MgHgZn₃Te₅ [#160] by PBE -> CBM effective mass 0.05 m_0
ordered Ge₁.₅Si₁.₅N₄ [#166], biaxial ε_∥ = +1.5%, (0001) plane by PBE -> CBM effective mass 0.28 m_0
ordered Ga₀.₈₇₅Al₀.₁₂₅N [#8], under uniaxial strain of -1.5% in the [010] direction by PBE -> CBM effective mass 0.18 m_0
Ba3HfTi2O9 [P4mm], -3% uniaxial strain along [001] by PBE -> CBM effective mass 0.68 m_0
SrNb2O6 [P4/mmm], +0.75% biaxial strain in the (001) plane by r2SCAN (remark: doubtful) -> CBM effective mass 0.43 m_0
Mg2CdCaSe4 [Cm] by r2SCAN -> CBM effective mass 0.22 m_0
HfZrSn₂Se₈, 2D slab by PBEsol -> CBM effective mass 0.47 m_0
Si₂N₂O [#36], under uniaxial strain of -2.4% in the [100] direction by LDA -> CBM effective mass 0.48 m_0
HfSi₂GeO₈ [#6] by PBE+U -> CBM effective mass 0.67 m_0
TiO2 [Fd-3m], -0.75% biaxial strain in the (110) plane by PBEsol -> CBM effective mass 0.92 m_0; vs measured: unstrained TiO2 (anatase, I41/amd): electron mass 1 m_e (single crystal)
PbCl2, sheet by PBE -> CBM effective mass 0.45 m_0
zinc-blende ZnS, +2.4% biaxial (001) strain at constant perpendicular cell length by r2SCAN -> CBM effective mass 0.18 m_0; vs measured: unstrained ZnS (zincblende, F-43m): electron mass 0.3 m_e (298 K)
In₂GaAlO₆ [#146], biaxial ε_∥ = +1.2%, (0001) plane by PBEsol -> CBM effective mass 0.21 m_0
WMoSe₂Te₂ [#187] by rSCAN -> CBM effective mass 0.65 m_0
SrGa₂Se₄ [#66] by rSCAN -> CBM effective mass 0.37 m_0
HfTi3O8 [C2/m], -2% biaxial strain in the (100) plane by GFN1-xTB (tight binding) (remark: doubtful: the result may have an error that comes from the set-up or the analysis) -> CBM effective mass 1.41 m_0